{"compound": "clean (001) face of HfO2 in the monoclinic phase", "system": "F atom (bonded to Mo; F-Mo 1.81 Å; one of 2 alike) of intact adsorbed MoF6, areal coverage of 0.95 per square nanometer", "method": "r2SCAN+rVV10", "remark": "the surface is metastable, as it has a lower form; partly dissociated, with a bond stretched by over 18%; at best metastable, as a reacted form is lower; a bond of the surface opens", "z − z(top heavy atom of the adsorbate-free surface) [angstrom]": 2.0}